Within DFT (PBEsol), lanthanum aluminum ruthenium oxide (La₂AlRuO₆) [P4/mmm, #123] is found to have a calculated Eg of 0.00 eV.